Simulation summary

| crystal | symmetry | functional | remark | magnetic moment [μB/atom] |
|---|---|---|---|---|
| MnZnTe2 | P-3m1 | DFT (r2SCAN) | not the ground state | 1.2 |